{"formula": "monoclinic HfO2", "case": "Si_Hf center, ground-state configuration in each charge state", "xc": "HSE", "remark": "the supercell may bias an open shell's anisotropy; not checked against measurements", "transition level above the valence band top at a hydrostatic volume change of -1.5% (+1/0) [eV]": 0.773, "transition level above the valence band top at a hydrostatic volume change of +1.5% (+1/0) [eV]": 0.642, "transition level above the valence band top at +2% biaxial strain in the (001) plane (+1/0) [eV]": 0.523, "transition level above the valence band top at -1% strain under uniaxial stress along [100] (+1/0) [eV]": 0.807, "transition level above the valence band top at +1% strain under uniaxial stress along [100] (+1/0) [eV]": 0.577}
{"formula": "the reaction Ir(CH2CHCHCH2)(Cp)* + H* → Ir(CH2CHCHCH2)* + CpH* on Ir(211)", "xc": "optB88-vdW//rev-vdW-DF2", "remark": "this method puts whole depositions too far uphill", "reaction energy (each species adsorbed separately) [eV]": -1.63}
{"formula": "vitreous InGaZnO4", "case": "reaction Zn-O + H2O → Zn-OH + H-O of one molecule with one Zn-O bond, at one 1.98 Å bond picked as typical, with the attacked Zn bonded to 4 O, and the leaving O to 3 Zn and 1 In at angles of 86°, 109° and 114° to the bond, in the product", "xc": "r2SCAN+rVV10", "remark": "a learned potential made the glass; other bonds change too; the molecule falls apart with no barrier", "Bader charge of the attacked Zn [e]": 1.28, "Bader charge of the leaving O [e]": -1.30, "Bader charge of the molecule's O [e]": -1.29, "Bader charge of the transferred H [e]": 0.63}
{"formula": "Nb3Au2", "sg": "I4/mmm", "case": "r2SCAN structure", "xc": "r2SCAN + spin-orbit coupling + Boltzmann transport with a constant relaxation time", "remark": "the same calculation in r2SCAN missed its lab check on Hall coefficients for a constant mean free path", "ordinary weak-field Hall coefficient at 295 K (negative if electron-like) (field along a) [×10⁻¹⁰ m³/C]": 2.06, "ordinary weak-field Hall coefficient at 295 K (negative if electron-like) (field along c) [×10⁻¹⁰ m³/C]": 1.85, "ordinary weak-field Hall coefficient at 295 K (negative if electron-like) (averaged over directions) [×10⁻¹⁰ m³/C]": 1.99}
{"formula": "Pca2₁ Hf0.5Zr0.5O2 with 6.25% Ti on the cation sites", "case": "(001)-oriented film at -3% biaxial strain, single Hf15Zr15Ti2O64 special quasirandom structure", "xc": "r2SCAN+rVV10", "mean Born effective charge of Ti [e]": 5.19, "mean Born effective charge of Hf [e]": 5.28, "mean Born effective charge of Zr [e]": 5.37, "mean Born effective charge of O [e]": -2.66}
{"formula": "alpha-cristobalite SiO2 (101) surface carrying 4.9 × 10¹⁴ single silanols/cm²", "case": "band of the Si-O stretch of O bonded to Hf and Si (mixed with the Hf-O stretch of O bonded to Hf and Si; one mode per cell) at the reacting site after the step Hf-O-H* + ZrCl4 → Hf-O-ZrCl3* + HCl (earlier: HfCl4 binds at O-H and loses Cl as HCl, then H2O replaces the grafted group's Cl with OH, releasing HCl (three times)), 1.6 nm² per periodic cell", "xc": "GGA-PBEsol", "remark": "such values missed their lab check in r2SCAN+rVV10; the product may have lower forms", "harmonic wavenumber [cm-1]": 1013}
{"formula": "clean (110) facet of Mo", "case": "reaction [C4H7O]* + MoCl5 → Cl* + [C4H7O]MoCl4* at a full inhibitor layer of butanal (bound by butanal → C4H7O* + ½ H2; 5.9 per nm²), 1.54 nm² periodic slab, gas held at 10 Pa", "xc": "transition-state theory on optB88-vdW//r2SCAN+rVV10", "remark": "not checked against measurements; each molecule is taken to wait as the bound ion; no saddle was found; the adsorbed precursor is ionized, so this holds only at about one per cell; the product can fall back, so it assumes a further step that takes 1 s; the products lie above the transition state; with estimated vibrations", "log10 of the net rate per site in s⁻¹, ignoring competing reactions (250 °C)": -16.8, "log10 of the net rate per site in s⁻¹, ignoring competing reactions (400 °C)": -15.4, "log10 of the net rate per site in s⁻¹, ignoring competing reactions (550 °C)": -15.2}
{"formula": "amorphous In-Ga-Zn oxide (In:Ga:Zn = 1:1:2)", "case": "O atom (neighbours Ga at 1.87 Å (which has 4 O), Zn at 1.96 Å (4 O), Zn at 1.99 Å (4 O), Zn at 2.12 Å (4 O); 3.94 Å from the defect) at an O vacancy (charge +2; the missing O was bonded to 2 In and 2 Zn; nearest metals In at 2.0 Å, Zn at 2.4 Å, In at 2.5 Å, Zn at 3.2 Å and Zn at 3.3 Å), 1 eV broadening, energy scale calibrated to ZnO's measured peak", "xc": "LAK with a full core hole on r2SCAN geometries", "remark": "such values missed their lab check; a learned potential made the glass; includes a lasting rearrangement of the glass", "onset of the O K-edge absorption (where the cross-section reaches 0.25 Mb) [eV]": 532.47, "centroid of the O K-edge absorption (over 528 to 548 eV) [eV]": 538.31, "peak energy of the O K-edge absorption (1st of 2 peaks) [eV]": 535.3, "peak energy of the O K-edge absorption (2nd of 2 peaks) [eV]": 544.0}
{"formula": "gaseous TaOBr2", "case": "name: dibromooxotantalum", "xc": "ωB97X-D3(BJ)", "Ta-O distance [Å]": 1.699, "Ta-Br distance (center to ligand) [Å]": 2.437, "Br-Ta-Br angle [degrees]": 131, "Br-Ta-O angle [degrees]": 114}
{"formula": "V_O defect in the vicinity of the polar-face 4H-SiC/nitrided SiO2 interface", "case": "0.4 Å into the amorphous SiO2 from interface 1, the Si face, (0001), of 4H-SiC against nitrided SiO2, total charge 0, reaction: Si-Si + H2O → Si-OH + H-Si", "xc": "r2SCAN + harmonic transition-state theory", "remark": "one path at one site in one model; may include a change elsewhere in the stack; an end point may not be fully relaxed; only H's modes are counted, with one too many at the saddle; no tunnelling; not checked against measurements", "kinetic isotope effect on the forward rate, hydrogen over deuterium (at 125 °C)": 2.3, "kinetic isotope effect on the forward rate, hydrogen over deuterium (at 400 °C)": 1.6, "kinetic isotope effect on the reverse rate, hydrogen over deuterium (at 125 °C)": 1.1, "kinetic isotope effect on the reverse rate, hydrogen over deuterium (at 400 °C)": 1.0}
{"formula": "α-AlF3(01-12) with an added AlF3 monomer", "case": "reaction AlBr* + F* + HBr(g) → AlBr2* + HF(g) at the added Al atom (originally bonded to 5 F), 1.92 nm² slab cell", "xc": "ωB97M-V//r2SCAN+rVV10", "remark": "not checked against measurements; a state may be metastable", "reaction energy of the ligand's uptake [eV]": 0.42}
{"formula": "amorphous In-Zn-O with In:Zn = 1:1", "case": "O atom (bonded to 2 In and 1 Zn; 3.16 Å from the defect) at interstitial H (charge +1; as a hydroxyl; nearest metals Zn at 2.4 Å, In at 2.5 Å, Zn at 2.6 Å, In at 2.6 Å and In at 2.7 Å)", "xc": "HSE06 on r2SCAN geometries", "remark": "such values missed their lab check; a learned potential made the glass; the sign means little, as η is near 1", "quadrupole coupling C_Q of ¹⁷O [MHz]": -3.96}
{"formula": "clean Si(001)-(2×1) surface", "case": "reaction SiH4(g) → SiH3* + H* (dissociative adsorption; SiH3 goes to the Sb atom and H to the Si atom) at the two atoms of one dimer (bare Si and bare Sb), in-plane supercell area 2.36 nm²", "xc": "r2SCAN+rVV10", "remark": "other bonds change too; the saddle covers only part of the step", "zero-point correction to the activation barrier (from the adsorbed state) [eV]": -0.05, "zero-point correction to the transition-state energy (relative to the separated reactants) [eV]": -0.03}
{"formula": "germanium–gold neutral-atom pair in isolation", "case": "lowest-lying state found, measured from the free-atom dissociation limit", "xc": "scalar-relativistic MP2", "remark": "not checked against measurements", "interaction energy (0.9 Å apart) [eV]": 327.5, "interaction energy (1 Å apart) [eV]": 205.2, "interaction energy (1.1 Å apart) [eV]": 127.7, "interaction energy (1.2 Å apart) [eV]": 79.09, "interaction energy (1.3 Å apart) [eV]": 48.41, "interaction energy (1.4 Å apart) [eV]": 29.09}
{"formula": "O_Se–V_Se complex with both defects in the same Se plane of free-standing monolayer 2H-WSe2", "xc": "r2SCAN+rVV10", "most stable charge with Fermi level in mid gap [e]": 0.00}
{"formula": "La3Pd4Ge4", "sg": "Immm", "case": "r²SCAN geometry, a < b < c setting", "xc": "LAK", "ballistic conductance per area (across the (111) plane) [×10¹⁵ S/m²]": 0.458}